## a shorted capacitor of wurtzite GaN (0001) between Hf(0001) electrodes, 8 cation planes thick, hcp Hf strained to fit the film, single domain, at the interface that the polarization points toward
r2SCAN+rVV10 results
remark: not checked against measurements; an interface reacted; the film reconstructed here
areal density of contacts between nitrogen in the film and hafnium in the electrode: 68.5 per nm²
minimum distance between N in the film and Hf in the electrode: 2.21 Å
average length of interfacial contacts between N atoms of the film and Hf atoms of the electrode: 2.23 Å
areal density of contacts between gallium in the film and hafnium in the electrode: 34.2 per nm²
minimum distance between Ga in the film and Hf in the electrode: 2.88 Å
average length of interfacial contacts between Ga atoms of the film and Hf atoms of the electrode: 2.89 Å